Simulation summary

Q: What does PBEsol give for SnHgCs2Te4 (#121)?
A: The me* is 0.29 mₑ.

Q: What does r²SCAN+rVV10 give for a nanosheet of SnMgSi2O6 (#146) (2 ML)?
A: The me* is 1.11 mₑ.

Q: What does PBEsol+D3(BJ)+SOC give for GaInLiNaS4 (#82)?
A: The me* is 0.30 mₑ.

Task: estimate the vdW-DF-C09 result for GaTeSiAs (#156).
Answer: me* 0.10 mₑ

Task: estimate the r2SCAN result for Hf4IrRh3As4 (P-43m).
Answer: me* 0.14 mₑ

Q: What does PBEsol give for AlCdSbSe (#160)?
A: The me* is 0.07 mₑ.

Task: estimate the PBEsol result for BiBaLiI6 (#149).
Answer: me* 0.59 mₑ

Q: What does HISS give for a sheet of In8Te2Se3S3 (Cm) (2 layers)?
A: The me* is 0.20 mₑ.

Q: What does PBEsol give for Al2InAs2Sb (#119)?
A: The me* is 0.07 mₑ.

Q: What does r2SCAN give for ordered OsSi0.75Ge0.25 (#146)?
A: The me* is 1.57 mₑ.

Task: estimate the PBEsol result for CuGaTe2 (copper gallium telluride) (#43).
Answer: me* 0.04 mₑ

Q: What does PBEsol give for YAgS2 (P3m1)?
A: The me* is 0.84 mₑ.

Q: What does r²SCAN+D3(BJ) give for a nanosheet of ordered InSe0.75S0.25 (#10) (1-layer)?
A: The me* is 0.21 mₑ.

Task: estimate the PBEsol result for RuSeTe (P21/c).
Answer: me* 0.76 mₑ

Task: estimate the WC result for Zn2MgCaSe4 (#38).
Answer: me* 0.17 mₑ

Task: estimate the r2SCAN result for AlKS2 (#15).
Answer: me* 0.35 mₑ

Q: What does LDA give for Co2Nb2SiGe (#115)?
A: The me* is 0.22 mₑ.

Q: What does r²SCAN+D3(BJ) give for Mo2WS3Te3 (#8) (remark: doubtful)?
A: The me* is 0.55 mₑ.

Q: What does r2SCAN give for Cu4Si2Te5Se (P1)?
A: The me* is 0.09 mₑ.

Task: estimate the r2SCAN result for Ba4PI5 (#12) (remark: doubtful).
Answer: me* 0.55 mₑ

Task: estimate the PBEsol result for Cs5AuAs2 (R-3m).
Answer: me* 0.45 mₑ

Q: What does r²SCAN+D3(BJ) give for SnAg4SiS2Te4 (#8)?
A: The me* is 0.13 mₑ.

Task: estimate the mBJ result for Al4GaAs4Sb (#5).
Answer: me* 0.22 mₑ

Task: estimate the r2SCAN result for Cs4Se2Te3S (#1).
Answer: me* 0.49 mₑ